DFT results

- IrCoCuAl3 (space group P4mm), neutral Cu vacancy, 24-atom cell, from the pure elements: MACE-MPA-0 (machine-learned potential) formation energy E_f 0.5 eV
- HfZr3O8 (space group P-42m, No. 111), neutral copper in an interstitial position (Cu_i), 24-atom supercell, referenced to the pure elements: DFT (PBEsol) formation energy E_f 5.4 eV
- GaAlN2 (space group P3m1, No. 156), neutral aluminum vacancy defect (VAl) (site 2 of 3), 48-atom supercell, referenced to the pure elements: DFT (PBE) (remark: doubtful) formation energy E_f 8.8 eV
- 4H-Ge (space group P63/mmc), neutral Ge vacancy (site 2 of 2), 32-atom cell, from the pure elements: GFN1-xTB (tight binding) formation energy E_f 0.8 eV
- In2GaAl3As6 (space group C2/m, No. 12), neutral indium vacancy defect (VIn), 36-atom supercell, referenced to the pure elements: r2SCAN+rVV10 formation energy E_f 1.2 eV
- MgCdZn2Te4 (space group P-4m2), neutral Mg vacancy, 32-atom cell, from the pure elements: DFT (PBE) formation energy E_f 3.4 eV
- HfZrO4 (HZO) (space group Cmmm, No. 65), neutral zirconium vacancy defect (VZr), 24-atom supercell, referenced to the pure elements: DFT (PBEsol) formation energy E_f 17.6 eV
- zinc-blende GaP (space group F-43m), neutral Ga vacancy, 32-atom cell, Ga-rich: SevenNet-l3i5 (machine-learned potential) formation energy E_f 3.0 eV